Computed values

With LDA, we obtain for monoclinic Rb3K3Cd6As4P2 (C2/m, monoclinic) (remark: doubtful: it includes the strain energy of another functional's geometry) a formation energy per atom of -0.37 eV per atom. With HSE06+D3(BJ), we obtain for a sheet of MoReS4 (Pm) (2 layers) a theoretical direct gap E_g,dir of 1.186 eV and a directionally averaged hole effective mass (harmonic mean) of 0.847 m_0. Calculations on orthorhombic Pt6Ni5Zn (Immm, orthorhombic) with PBEsol yield a formation energy per atom of -0.16 eV per atom. Calculations on a free-standing 2D crystal of rhombohedral lithium hexachlorohafnate (Li2HfCl6) (R-3, rhombohedral) (2-layer slab) with r²SCAN+D3(BJ) yield a conduction band minimum below the vacuum level of 3.77 eV. With Hartree-Fock, we obtain for Bi_W in triclinic cupric tungstate (P-1, triclinic) (substituted fraction x = 1/4) (remark: not the ground state; doubtful) a total magnetic moment per cell of 3 Bohr magnetons and a largest on-site spin moment of 1.641 Bohr magnetons. With HSE06, we obtain for the (100) face of tetragonal BaTiNiAs2 (I-4m2, tetragonal) (10.0 Å thick layer) a theoretical VBM–CBM gap of 0.00 eV. Calculations on La5Ag4 (C2/m) with PET-OMat-S (machine-learned potential) yield a formation energy per atom of -0.20 eV per atom. With MACE-MPA-0 (machine-learned potential), we obtain for a neutral H interstitial in TiV5Sb2 (P-4m2) (32-atom cell, from the pure elements) a defect formation enthalpy ΔH_f of -0.39 eV.